First-principles data

crystal  symmetry  theory  EF-referenced center of mass of the occupied Se 4p partial DOS [eV]
Sn3PSe2  I4/mmm, no. 139  r²SCAN+rVV10  -3.56